First-principles data

HSE06 gives HfSnO3 (R-3) a computed minimum vertical gap between the valence and conduction bands of 4.11 eV. r2SCAN predicts that Ti5Ta3N8 (Im-3m) has a mean atomic volume of 9.9 Å³/atom.